Relaxed structures from a DFT study of these cases:
- C on O's site with added H near the interface of amorphous Al2O3 on amorphous InGa3Zn2O8
- C on O's site near the interface of amorphous Al2O3 on amorphous InGa3Zn2O8

They can include metastable forms and reference structures, such as a clean host or a free molecule. Learned potentials proposed many of the starting structures, and made any amorphous part.

A periodic cell (Al52CGa30In10O157Zn20, charge +3, net moment 1 μB), relaxed in r2SCAN:
270
Lattice="11 0 0 0 11 0 0 0 25.3497" pbc="T T T"
O 7.856 9.396 0.214
Ga 8.328 3.951 0.278
O 0.281 9.937 0.295
In 2.509 3.945 0.435
Zn 7.535 0.332 0.664
Zn 3.584 0.73 0.715
O 5.567 7.242 0.67
Ga 5.53 5.267 0.938
Ga 9.582 9.128 0.939
Ga 3.445 7.387 1.02
O 8.953 5.518 1.122
O 5.795 3.229 1.199
O 3.682 5.508 1.169
O 1.528 7.766 1.211
In 10.996 6.23 1.258
O 9.006 2.872 1.612
O 2.997 2.347 1.688
Zn 10.952 2.908 1.732
O 3.304 10.143 1.745
O 0.386 1.026 1.78
Zn 1.455 9.74 1.919
O 8.995 10.595 2.118
O 6.278 0.391 2.172
O 0.801 4.52 2.33
O 9.886 7.838 2.346
Ga 6.068 2.135 2.61
Zn 8.316 6.479 2.736
O 6.05 5.571 2.756
O 3.967 7.882 2.78
O 7.264 8.077 3.043
Ga 10.3 0.405 3.157
Zn 8.708 3.766 3.256
Ga 5.651 7.337 3.311
Ga 2.85 2.071 3.467
Ga 3.893 9.941 3.458
In 7.308 10.08 3.462
O 0.401 9.881 3.624
Zn 4.813 4.628 3.849
O 7.322 2.518 3.913
O 4.681 2.606 3.858
O 1 6.79 3.88
Ga 10.741 8.118 3.974
O 2.9 0.41 4.148
Ga 1.315 4.898 4.066
O 10.07 1.918 4.25
O 8.79 5.335 4.27
Zn 2.845 7.204 4.312
O 5.451 9.89 4.444
O 1.785 3.022 4.584
O 3.169 5.276 4.647
O 8.71 10.753 4.902
O 2.989 8.973 5.049
O 5.229 7.324 5.144
Zn 1.637 10.401 5.133
Ga 8.39 1.615 5.173
Ga 5.553 2.549 5.536
O 6.003 4.344 5.573
O 10.136 8.084 5.687
Zn 10.817 2.988 5.774
O 0.613 4.805 5.834
Ga 4.642 8.936 5.969
O 6.734 1.254 6.078
In 7.929 5.08 6.182
Zn 4.95 5.914 6.335
O 8.847 2.976 6.454
In 2.54 3.953 6.491
Zn 10.873 6.42 6.636
O 4.126 2.493 6.735
In 9.23 9.68 6.671
O 0.725 10.369 6.777
O 4.581 10.544 7.045
O 7.208 9.292 7.303
Ga 6.375 10.911 7.274
O 1.04 2.561 7.388
O 9.301 5.809 7.495
O 6.441 6.092 7.612
O 1.401 7.149 7.635
O 3.793 5.152 7.672
Zn 1.603 0.731 7.798
O 4.321 8.151 7.765
Ga 0.983 8.865 7.884
O 9.053 0.413 7.957
Ga 4.531 1.984 8.446
In 8.143 2.302 8.408
O 6.216 1.216 8.649
Zn 3.069 6.768 8.62
O 10.204 9.047 8.552
Ga 3.968 9.844 8.715
In 6.277 7.888 8.763
Ga 5.54 4.902 8.87
O 3.208 0.87 9.009
Ga 0.433 2.959 9.091
O 7.206 4.048 9.085
O 2.165 9.57 9.082
Zn 8.845 5.223 9.242
O 0.403 0.98 9.647
O 9.726 3.31 9.589
O 4.584 3.382 9.648
O 1.692 4.288 9.565
Ga 9.766 10.941 9.639
O 5.495 9.691 9.814
O 4.89 6.375 9.853
O 7.89 7.281 9.948
Ga 9.592 7.96 9.924
O 10.235 6.309 10.349
Zn 2.011 0.105 10.421
Zn 6.465 0.318 10.432
O 8.341 0.995 10.432
Ga 3.087 3.521 10.665
O 2.433 7.159 10.792
O 9.857 9.531 10.991
In 1.001 5.656 11.099
C 1.586 2.421 11.585
In 9.121 2.549 11.615
O 0.582 3.19 11.558
Ga 4.268 6.556 11.614
O 3.076 10.043 11.57
Zn 7.804 6.271 11.684
O 5.42 1.049 11.912
O 3.411 4.84 11.967
O 8.385 4.452 12.146
Ga 2.209 8.547 12.142
O 6.002 6.834 12.31
Zn 4.689 10.323 12.467
O 10.125 1.137 12.834
Ga 9.82 9.053 12.782
Ga 0.966 1.069 12.936
O 8.408 7.845 12.906
O 0.518 8.07 12.853
O 3.6 7.682 13.057
O 0.527 5.365 13.163
Ga 6.096 1.944 13.316
O 5.965 3.751 13.538
Ga 6.654 8.09 13.497
O 7.932 2.128 13.603
Zn 4.124 4.257 13.64
O 1.431 10.491 13.575
O 6.185 9.922 13.671
Al 7.823 4.068 13.794
O 1.183 2.549 14.033
Al 0.617 6.837 14.142
Al 0.16 3.979 14.154
O 9.622 9.976 14.355
Ga 9.31 0.923 14.568
O 9.482 3.931 14.649
O 7.479 5.577 14.752
Al 3.7 7.482 14.876
O 5.416 1.357 15.004
O 4.192 5.683 15.013
O 2.036 6.691 15.121
O 5.786 7.569 15.097
O 10.27 7.143 15.203
O 3.31 9.264 15.155
Al 1.878 10.316 15.229
Al 6.305 10.821 15.241
O 3.265 3.372 15.406
Al 5.87 5.746 15.61
O 7.922 0.305 15.821
Al 1.512 2.426 15.822
O 0.875 4.243 15.789
Al 2.564 5.071 15.816
Al 8.734 6.399 15.761
Al 9.929 8.886 15.753
O 10.418 1.817 15.918
O 2.258 0.845 16.011
Al 4.744 2.651 16.128
O 8.302 8.156 16.107
O 0.554 9.54 16.156
O 5.795 4.077 16.435
Al 9.651 3.404 16.453
O 5.692 9.755 16.478
Al 6.611 8.193 16.716
Al 4.029 9.311 16.781
O 8.943 5.072 16.947
O 8.011 2.763 17.008
O 4.01 7.573 16.961
O 6.696 6.334 17.166
Al 7.262 4.339 17.41
Al 7.964 1.074 17.453
O 4.334 1.89 17.633
O 2.605 5.225 17.564
O 1.574 2.527 17.727
O 2.867 10.124 17.701
Al 2.697 0.957 17.934
Al 1.085 9.54 17.897
Al 2.879 6.887 18.13
O 10.322 3.397 18.192
O 6.537 0.531 18.309
O 1.447 7.862 18.27
Al 1.247 4.279 18.363
O 6.873 8.514 18.44
O 10.299 9.058 18.39
O 9.354 0.716 18.497
Al 10.923 1.737 18.547
O 0.934 0.2 18.605
O 0.163 5.666 18.583
Al 7.291 6.808 18.921
Al 9.504 5.011 18.953
Al 10.79 7.379 19.02
O 7.502 4.748 19.108
O 9.03 6.8 19.058
Al 5.171 1.535 19.224
Al 6.403 10.04 19.369
Al 9.471 10.192 19.461
O 3.431 0.907 19.667
O 3.53 6.701 19.743
O 4.792 9.276 19.72
O 1.948 4.195 20.065
O 0.506 1.898 20.246
O 6.028 2.845 20.167
O 6.051 6.469 20.153
O 7.944 9.927 20.291
Al 1.012 0.149 20.513
O 5.735 0.403 20.597
Al 6.198 4.65 20.553
Al 4.839 7.722 20.605
O 2.12 9.717 20.599
O 9.839 4.7 20.68
O 0.196 7.448 20.746
Al 3.818 10.454 20.691
Al 2.984 5.436 20.832
O 10.431 10.406 20.884
Al 1.366 2.993 21.263
O 4.44 4.582 21.378
Al 6.653 1.703 21.555
Al 0.103 5.782 21.586
Al 1.737 8.142 21.573
O 6.349 8.455 21.769
O 1.869 6.228 21.933
O 3.635 8.163 21.882
O 8.331 2.366 21.964
O 7.247 4.88 22.039
Al 7.698 9.636 22.015
Al 8.913 4.208 22.116
O 1.085 0.437 22.296
O 2.762 2.456 22.264
O 0.483 3.976 22.399
O 3.953 10.914 22.49
Al 4.207 3.392 22.679
Al 10.686 10.242 22.681
O 7.056 0.127 22.777
O 9.17 9.082 22.812
O 5.681 2.441 22.864
O 9.84 5.957 22.853
Al 2.555 0.843 23.071
O 0.878 8.856 23.066
Al 6.64 5.782 23.441
O 5.048 6.36 23.393
Al 4.245 7.867 23.489
Al 5.414 10.848 23.523
Al 8.761 1.767 23.594
Al 9.333 7.459 23.591
O 10.056 0.584 23.942
O 9.321 3.604 23.935
O 7.647 7.12 24.039
O 5.517 9.109 23.973
Al 0.095 4.008 24.085
O 4.102 3.511 24.439
O 2.16 0.583 24.726
O 2.962 8.073 24.654
Al 5.744 2.596 24.78
O 6.707 4.623 24.828
Al 1.129 8.435 24.814
O 5.16 0.856 24.931
O 7.558 1.956 24.887
O 0.962 5.226 24.99
O 10.346 7.729 25.018
O 0.593 2.657 25.113
Al 6.664 8.216 25.054
Al 0.469 0.803 25.282

A periodic cell (Al52CGa30In10O157Zn20, charge +3, net moment 1 μB), relaxed in r2SCAN:
270
Lattice="11 0 0 0 11 0 0 0 25.3497" pbc="T T T"
O 7.864 9.361 0.215
Ga 8.341 3.886 0.288
O 0.29 9.917 0.31
In 2.517 3.89 0.442
Zn 7.487 0.294 0.658
Zn 3.63 0.729 0.735
O 5.654 7.149 0.704
Ga 9.581 9.109 0.921
Ga 5.55 5.199 0.966
Ga 3.43 7.304 0.986
O 3.693 5.454 1.149
O 8.922 5.488 1.091
O 5.811 3.178 1.24
In 10.961 6.205 1.208
O 1.526 7.741 1.18
O 9.009 2.841 1.659
Zn 10.951 2.918 1.719
O 0.356 1.033 1.801
O 2.984 2.322 1.752
Zn 1.434 9.654 1.922
O 3.17 10.376 2.009
O 8.973 10.557 2.139
O 6.261 0.356 2.18
O 0.766 4.535 2.329
O 9.844 7.781 2.303
Ga 6.021 2.083 2.674
Zn 8.259 6.37 2.734
O 3.941 7.89 2.707
O 5.989 5.493 2.804
O 7.256 8.005 3.117
Ga 10.242 0.433 3.151
Ga 5.607 7.292 3.246
Zn 8.703 3.609 3.363
Ga 2.759 2.013 3.519
In 7.284 10.03 3.453
O 0.31 9.843 3.596
Ga 3.82 9.986 3.632
O 4.611 2.496 3.936
Zn 4.759 4.541 3.907
O 0.996 6.81 3.881
Ga 10.66 8.055 3.931
O 7.252 2.422 4.008
Ga 1.244 4.904 4.074
O 9.942 1.872 4.326
O 8.681 5.241 4.298
Zn 2.872 7.188 4.297
O 2.796 0.466 4.529
O 5.44 9.909 4.456
O 1.698 3.029 4.585
O 3.11 5.248 4.697
O 8.611 10.685 4.984
O 5.151 7.254 5.085
O 3.018 8.948 5.057
Zn 1.399 10.071 5.136
Ga 8.252 1.517 5.321
Ga 5.433 2.428 5.652
O 5.842 4.223 5.659
O 10.114 8.123 5.664
Zn 10.738 2.917 5.833
O 0.448 4.808 5.791
Ga 4.824 8.904 5.997
In 7.779 5.009 6.195
O 6.609 1.186 6.266
Zn 4.783 5.876 6.316
In 2.354 3.981 6.549
Zn 2.873 0.654 6.557
O 8.737 2.888 6.593
Zn 10.727 6.404 6.635
In 8.874 9.442 6.671
O 3.908 2.372 6.851
O 6.804 9.11 6.996
O 1.234 10.496 6.969
O 4.495 10.571 7.026
O 0.96 2.61 7.384
O 9.093 5.922 7.474
O 1.288 7.172 7.507
O 6.277 6.011 7.572
O 3.652 5.125 7.726
O 4.219 8.143 7.715
Ga 6.353 10.873 7.651
Ga 0.959 8.896 7.868
O 8.366 0.091 8.101
O 10.122 9.031 8.455
In 7.926 2.347 8.557
Zn 2.891 6.796 8.579
Ga 4.322 2.047 8.688
In 6.159 7.81 8.675
Ga 3.904 9.834 8.704
O 6.015 1.368 8.831
Ga 5.328 4.911 8.926
Ga 0.216 2.886 9.024
O 3.26 0.663 9.149
O 6.978 4.102 9.193
Zn 8.643 5.251 9.227
O 2.194 9.266 9.254
Zn 1.472 0.192 9.503
O 10.819 1.1 9.549
O 5.656 9.828 9.454
O 9.547 3.426 9.581
Ga 9.364 10.941 9.739
O 4.298 3.449 9.847
O 1.471 4.072 9.806
O 4.809 6.483 9.816
Ga 9.39 7.974 9.827
O 7.698 7.246 9.942
O 10.024 6.353 10.314
O 8.102 1.126 10.542
Zn 6.18 0.379 10.638
O 2.133 7.01 10.583
Ga 2.88 3.63 11.016
O 9.378 9.487 10.951
In 0.699 5.589 11.102
O 1.063 10.392 11.223
Ga 4.054 6.892 11.44
Ga 1.857 8.752 11.351
In 9.178 2.554 11.66
Zn 7.712 6.268 11.722
O 3.62 8.653 11.949
O 0.223 3.407 12.046
O 3.417 5.131 12.016
O 5.189 0.835 12.196
O 8.336 4.473 12.16
C 1.411 2.717 12.333
O 5.729 6.779 12.52
Ga 1.008 0.592 12.575
Ga 9.713 8.995 12.745
O 0.493 8.248 12.761
O 10.251 1.051 12.861
O 8.303 7.768 12.945
Zn 4.195 10.199 13.128
O 0.588 5.615 13.18
Zn 4.838 5.004 13.263
Ga 6.096 1.833 13.41
O 7.999 2.063 13.602
O 6.07 3.663 13.624
Ga 6.595 8.116 13.595
O 2.276 10.895 13.615
O 1.571 2.845 13.659
Al 7.877 4.03 13.82
O 6.252 9.908 13.848
Al 0.191 4.103 13.947
Al 0.798 7.081 14.096
O 9.682 9.941 14.338
Ga 9.395 0.887 14.564
O 9.553 3.984 14.585
O 7.536 5.56 14.793
O 3.59 9.2 14.885
O 5.516 1.334 15.142
O 4.327 5.72 15.091
O 2.224 6.777 15.066
O 10.427 7.203 15.186
Al 3.893 7.545 15.33
O 5.88 7.555 15.261
Al 2.29 10.344 15.318
Al 6.365 10.775 15.4
O 3.285 3.375 15.56
O 0.92 4.23 15.625
O 10.635 1.896 15.747
Al 2.654 5.057 15.718
Al 5.987 5.727 15.749
Al 8.895 6.394 15.682
Al 1.631 2.499 15.802
Al 10.06 8.914 15.779
O 8.033 0.275 15.887
O 2.362 0.947 16.032
O 0.751 9.569 16
O 8.44 8.122 16.124
Al 4.795 2.684 16.153
Al 9.83 3.454 16.373
O 5.906 4.061 16.519
O 5.789 9.699 16.665
Al 6.81 8.184 16.802
O 9.074 5.104 16.921
O 8.191 2.766 16.953
O 4.04 7.626 17.148
O 6.793 6.325 17.267
Al 7.425 4.311 17.418
O 2.928 10.138 17.421
Al 8.049 1.098 17.486
O 2.606 5.252 17.494
Al 4.384 9.285 17.65
O 4.436 1.887 17.665
O 1.654 2.564 17.742
Al 1.159 9.573 17.762
Al 2.784 1.003 17.881
O 10.455 3.44 18.159
Al 2.843 6.841 18.191
O 10.338 9.088 18.213
O 1.501 7.934 18.285
O 6.661 0.521 18.4
O 9.519 0.782 18.424
Al 1.321 4.293 18.376
Al 0.063 1.774 18.524
O 1.054 0.192 18.556
O 0.266 5.708 18.599
O 7 8.475 18.552
Al 9.614 5.013 18.961
Al 7.383 6.745 18.996
Al 10.848 7.419 19.011
O 7.652 4.684 19.128
O 9.121 6.796 19.118
Al 5.262 1.483 19.218
O 4.728 9.296 19.418
Al 9.623 10.265 19.377
O 3.475 0.857 19.632
Al 6.55 9.945 19.586
O 3.578 6.706 19.767
O 2.024 4.22 20.083
O 6.081 6.351 20.137
O 0.614 1.886 20.229
O 6.1 2.777 20.201
O 8.157 10.218 20.295
Al 1.161 0.143 20.473
O 5.701 0.326 20.63
Al 6.261 4.58 20.562
Al 4.998 7.736 20.57
O 2.247 9.713 20.598
O 9.947 4.666 20.685
O 0.294 7.45 20.732
Al 3.921 10.46 20.724
O 10.621 10.316 20.789
Al 3.077 5.442 20.877
O 6.372 8.76 21.235
Al 1.44 2.993 21.261
O 4.501 4.532 21.409
Al 1.831 8.149 21.549
Al 6.705 1.642 21.586
Al 0.19 5.783 21.587
O 3.763 8.218 21.829
Al 7.735 9.63 21.922
O 8.384 2.333 21.968
O 7.308 4.84 22.046
O 1.956 6.251 21.965
Al 8.977 4.18 22.102
O 1.139 0.425 22.278
O 2.814 2.417 22.267
O 0.576 3.971 22.413
O 3.996 10.901 22.538
Al 10.748 10.22 22.606
Al 4.255 3.34 22.695
O 9.208 9.065 22.736
O 7.1 0.103 22.788
O 9.902 5.947 22.834
O 5.733 2.403 22.89
O 0.938 8.853 23.046
Al 2.587 0.817 23.094
Al 6.67 5.734 23.441
O 5.109 6.389 23.354
Al 9.359 7.453 23.537
Al 4.301 7.894 23.464
Al 8.803 1.729 23.593
Al 5.466 10.8 23.556
O 10.108 0.554 23.923
O 9.366 3.579 23.936
O 7.67 7.109 23.975
Al 0.132 3.985 24.079
O 5.529 9.095 24.055
O 4.123 3.452 24.458
O 2.993 8.042 24.636
O 2.192 0.553 24.757
Al 5.786 2.573 24.796
O 6.705 4.558 24.825
Al 1.145 8.417 24.786
O 7.609 1.94 24.904
O 5.217 0.824 24.97
O 0.987 5.201 24.994
O 10.358 7.724 24.98
Al 6.685 8.164 25.046
O 0.629 2.634 25.12
Al 0.487 0.774 25.291

A periodic cell (Al52CGa30In10O157Zn20, charge +4), relaxed in r2SCAN:
270
Lattice="11 0 0 0 11 0 0 0 25.3497" pbc="T T T"
Ga 8.275 3.876 0.221
O 7.785 9.362 0.217
O 0.244 9.886 0.283
In 2.466 3.886 0.429
Zn 7.307 0.263 0.621
O 5.525 7.151 0.613
Zn 3.557 0.689 0.719
Ga 9.526 9.11 0.903
Ga 5.497 5.211 0.961
Ga 3.438 7.314 0.981
O 8.884 5.457 1.078
O 5.764 3.191 1.196
O 3.642 5.439 1.16
In 10.935 6.189 1.22
O 1.503 7.707 1.181
O 8.984 2.821 1.569
O 0.356 0.994 1.732
O 2.945 2.293 1.711
Zn 10.918 2.866 1.661
O 3.271 10.16 1.839
Zn 1.451 9.643 1.867
O 8.95 10.52 2.161
O 6.229 0.353 2.264
O 0.724 4.47 2.316
O 9.818 7.791 2.287
Ga 6.035 2.122 2.626
Zn 8.231 6.449 2.651
O 5.993 5.518 2.789
O 3.943 7.809 2.773
Ga 10.289 0.372 3.089
O 7.198 8.013 3.08
Zn 8.69 3.777 3.16
Ga 5.596 7.271 3.409
Ga 2.798 2.001 3.486
Ga 3.883 9.914 3.53
In 7.298 10.01 3.503
O 0.372 9.829 3.559
O 4.625 2.593 3.861
O 7.313 2.559 3.88
Zn 4.733 4.626 3.899
O 0.888 6.731 3.872
Ga 10.65 8.082 3.913
Ga 1.194 4.83 4.056
O 8.748 5.322 4.203
Zn 2.745 7.13 4.245
O 2.937 0.393 4.311
O 10.054 1.809 4.257
O 5.441 9.73 4.516
O 1.716 2.936 4.621
O 3.046 5.213 4.614
O 2.963 8.872 5.027
Zn 1.54 10.248 5.048
O 8.615 10.7 5.028
Ga 8.333 1.572 5.089
O 5.2 7.134 5.25
Ga 5.431 2.501 5.542
O 10.138 8.159 5.642
O 5.909 4.272 5.667
Zn 10.858 2.823 5.802
O 0.482 4.728 5.822
O 6.621 1.191 5.949
Ga 4.575 8.759 5.995
In 7.913 5.006 6.082
O 8.809 2.885 6.417
In 2.429 4.012 6.481
Zn 4.913 5.797 6.592
Zn 10.89 6.488 6.557
O 3.996 2.33 6.78
In 9.223 9.647 6.779
O 1.138 10.516 6.861
O 4.464 10.464 7.034
Ga 6.273 10.862 7.135
Zn 2.49 0.866 7.152
O 9.268 5.849 7.344
O 1.497 7.228 7.402
O 7.198 9.315 7.356
O 1.209 2.444 7.475
O 3.53 5.157 7.739
O 6.522 5.882 7.748
O 4.429 8.05 7.831
Ga 1.134 8.939 7.825
O 9.366 0.346 8.182
In 8.327 2.186 8.345
O 10.361 8.857 8.401
Ga 4.653 2.004 8.498
O 6.328 1.182 8.554
Zn 2.947 6.767 8.666
In 6.379 7.844 8.801
Ga 4.055 9.761 8.762
O 3.382 0.815 9.102
Zn 9.233 5.141 9.071
Ga 0.681 2.608 9.226
Ga 5.992 4.886 9.226
O 2.308 9.36 9.202
O 9.976 3.219 9.344
O 7.576 3.921 9.495
O 4.824 3.468 9.553
O 5.568 9.672 9.838
O 8.059 7.355 9.903
Ga 9.801 7.917 9.864
Ga 9.802 0.009 9.962
O 5.175 6.34 10.018
O 10.457 6.226 10.189
O 1.855 3.626 10.275
Zn 6.55 0.221 10.367
O 0.489 1.044 10.402
Zn 2.12 10.919 10.378
O 8.318 1.077 10.527
O 2.418 6.902 10.714
Ga 3.589 3.381 10.922
O 9.998 9.46 10.945
In 1.016 5.357 11.186
In 8.672 3.044 11.284
Ga 4.455 6.528 11.733
Zn 7.856 6.67 11.717
O 5.577 1.465 11.841
O 2.745 9.971 11.877
C 4.263 1.766 11.956
Ga 2.16 8.268 12.016
O 10.579 3.329 12.075
O 3.718 4.798 12.075
O 8.174 4.825 12.185
Ga 0.365 1.653 12.325
O 6.084 7.068 12.433
O 3.601 1.188 12.812
O 10.339 0.316 12.916
O 8.431 8.2 12.934
Ga 9.943 9.379 12.908
O 3.557 7.548 13.039
O 0.555 8.257 13.015
O 0.573 5.514 13.198
Zn 4.119 10.152 13.231
O 8.185 1.879 13.442
Ga 6.393 1.856 13.59
Ga 6.703 8.311 13.632
O 1.164 2.495 13.746
O 6.149 3.67 13.689
Al 0.015 3.95 13.829
Zn 4.291 4.235 13.792
Al 7.812 4.373 13.825
O 6.051 10.097 13.812
Al 0.606 6.948 14.236
Ga 9.34 0.762 14.622
O 9.393 4.029 14.618
O 9.582 9.895 14.698
O 7.435 5.757 14.845
O 3.312 9.344 14.816
Al 3.699 7.556 14.952
O 5.422 1.405 15.123
O 4.193 5.744 15.074
O 2.033 6.756 15.198
O 5.764 7.677 15.188
O 3.262 3.403 15.336
O 10.298 7.155 15.37
Al 6.19 10.828 15.459
Al 1.367 2.398 15.583
O 0.819 4.178 15.563
Al 2.473 5.062 15.736
Al 5.834 5.844 15.723
Al 2.185 10.242 15.729
O 10.44 1.86 15.786
Al 8.75 6.441 15.85
O 7.827 0.325 15.899
O 2.267 0.939 15.906
Al 9.966 8.863 16.07
Al 4.691 2.719 16.171
O 0.676 9.496 16.19
O 8.297 8.137 16.267
Al 9.642 3.437 16.374
O 5.76 4.123 16.483
O 5.601 9.731 16.667
Al 6.629 8.213 16.808
O 8.007 2.766 16.984
O 8.898 5.076 16.978
O 3.878 7.654 17.022
O 6.615 6.365 17.274
Al 7.245 4.315 17.432
Al 7.895 1.098 17.506
O 2.502 5.184 17.498
O 2.821 10.163 17.464
O 4.294 1.926 17.657
O 1.514 2.526 17.673
Al 4.256 9.23 17.677
Al 2.651 1.069 17.9
Al 1.048 9.521 17.953
O 10.314 3.409 18.14
Al 2.77 6.812 18.119
O 10.204 9.045 18.22
Al 1.182 4.251 18.344
O 6.504 0.515 18.404
O 9.382 0.746 18.41
O 1.402 7.873 18.365
Al 10.921 1.754 18.5
O 0.927 0.191 18.565
O 0.119 5.665 18.568
O 6.827 8.492 18.561
Al 9.462 4.981 18.955
Al 7.241 6.764 18.998
Al 10.724 7.347 19.039
O 7.496 4.683 19.133
O 8.984 6.782 19.104
Al 5.132 1.479 19.231
O 4.581 9.286 19.43
Al 9.479 10.248 19.387
O 3.357 0.86 19.622
Al 6.404 9.942 19.615
O 3.508 6.68 19.709
O 1.917 4.192 20.036
O 0.485 1.89 20.211
O 5.996 2.761 20.19
O 5.981 6.354 20.165
O 8.023 10.21 20.299
Al 1.02 0.157 20.484
O 2.093 9.708 20.54
O 5.57 0.318 20.637
Al 6.152 4.573 20.56
Al 4.881 7.716 20.583
O 9.828 4.648 20.674
O 0.142 7.43 20.75
Al 3.783 10.435 20.724
Al 2.977 5.42 20.815
O 10.494 10.306 20.783
Al 1.339 2.99 21.233
O 6.246 8.764 21.237
O 4.39 4.503 21.369
Al 1.709 8.13 21.529
Al 6.611 1.626 21.568
Al 0.084 5.754 21.588
O 3.629 8.25 21.799
O 8.288 2.309 21.947
O 1.862 6.242 21.9
Al 7.626 9.604 21.931
O 7.207 4.816 22.037
Al 8.869 4.151 22.093
O 2.709 2.406 22.237
O 1.03 0.411 22.272
O 0.499 3.984 22.386
O 3.885 10.893 22.527
Al 10.64 10.188 22.608
Al 4.156 3.322 22.665
O 9.109 9.04 22.73
O 7.015 0.096 22.775
O 9.806 5.919 22.841
O 5.626 2.369 22.868
O 0.845 8.831 23.029
Al 2.485 0.815 23.074
O 5.031 6.416 23.224
Al 6.579 5.751 23.408
Al 4.211 7.906 23.428
Al 9.281 7.432 23.541
Al 5.37 10.809 23.529
Al 8.71 1.691 23.571
O 10.015 0.516 23.908
O 9.296 3.547 23.898
O 7.582 7.115 23.965
O 5.445 9.105 24.019
Al 0.061 3.97 24.058
O 4.046 3.442 24.428
O 2.921 8.015 24.614
O 2.133 0.524 24.732
Al 5.706 2.572 24.768
O 6.634 4.583 24.795
Al 1.088 8.383 24.774
O 7.521 1.934 24.877
O 5.181 0.802 24.982
O 0.918 5.176 24.988
O 10.293 7.7 24.976
Al 6.597 8.182 25.02
O 0.575 2.603 25.06
Al 0.426 0.744 25.243
